{"compound": "monoclinic hafnium(IV) oxide", "system": "N_O-S_O, charge 0, spin 1/2, on the O site with 4 Hf at a mean 2.20 Å and the O site with 3 Hf at a mean 2.08 Å, about C1 symmetry, nucleus: Hf with 6 O at 2.04 to 2.25 Å and 1 N at 2.33 Å, 2.33 Å from the atom with the most spin", "method": "r2SCAN on HSE06 geometries", "remark": "this charge is never the stable one; the isotropic part lacks core polarization", "¹⁷⁷Hf Fermi contact hyperfine interaction [MHz]": 50.0, "¹⁷⁷Hf dipolar HFC A_dip (A∥ = A_iso + 2A_dip) [MHz]": 7.71}
{"compound": "zircon-type hafnium(IV) silicate", "system": "B_Si-Y_Hf, charge -1, spin 1/2, about Cs symmetry, nucleus: Hf with 8 O at 2.06 to 2.45 Å, 2.2 Å from the atom with the most spin", "method": "r2SCAN on HSE06 geometries", "remark": "the isotropic part lacks core polarization", "¹⁷⁷Hf Fermi contact hyperfine interaction [MHz]": -30.1, "¹⁷⁷Hf dipolar HFC A_dip (A∥ = A_iso + 2A_dip) [MHz]": 2.80}
{"compound": "HfZrO4 (hafnium zirconate)", "space_group": "Pc", "system": "W_Hf-H_i, polar orthorhombic phase, Hf and Zr in alternate (001) planes, charge +1, spin 1, about C1 symmetry, nucleus: Hf with 7 O at 2.04 to 2.24 Å, 3.42 Å from the atom with the most spin", "method": "hybrid DFT (HSE06)", "remark": "hardly checked against measurements for such a metal; the isotropic part lacks core polarization", "¹⁷⁷Hf Fermi contact hyperfine interaction [MHz]": 9.15, "¹⁷⁷Hf dipolar HFC A_dip (A∥ = A_iso + 2A_dip) [MHz]": 0.41}
{"compound": "AlN (aluminium nitride)", "system": "Hf_Al-Va_Al, charge 0, spin 1, about Cs symmetry, nucleus: Hf with 5 N at 1.95 to 2.60 Å, part of the defect, 4.3 Å from the atom with the most spin", "method": "r2SCAN on HSE06 geometries", "remark": "the isotropic part lacks core polarization", "¹⁷⁷Hf Fermi contact hyperfine interaction [MHz]": -1.23, "¹⁷⁷Hf dipolar HFC A_dip (A∥ = A_iso + 2A_dip) [MHz]": 0.38}